First-principles data

At the r2SCAN+rVV10 level, P adatom on a freestanding 2H-MoS$_{2}$ monolayer (remark: the same atoms are lower as another defect; not checked against measurements) shows a formation energy when neutral (from black P) of 2.77 eV.
At the HSE06 level, W-site Au in free-standing 2H-WSe$_{2}$ single layer (remark: a lower bound, as the guest's own compounds aren't counted; not checked against measurements) shows an E^f(q = 0) at the W-rich limit, Au chemical potential set by bulk fcc Au of 5.86 eV and an E^f(q = 0) at the Se-rich limit, Au chemical potential set by bulk fcc Au of 3.91 eV.
At the HSE06 level, an adsorbed S atom on an isolated WS$_{2}$ monolayer (2H polytype) with both in-plane lattice constants expanded by 2% (remark: not checked against measurements) shows a formation energy of the neutral defect relative to α-S of 1.28 eV, a defect formation energy in the neutral charge state, W-rich limit of 2.63 eV and a defect formation energy in the neutral charge state, S-rich limit of 1.28 eV.
According to rev-vdW-DF2, Mo-site Hf in free-standing 2H-MoSe$_{2}$ single layer (remark: not checked against measurements) has a formation enthalpy of the neutral defect with respect to hcp Hf and bcc Mo of -0.33 eV.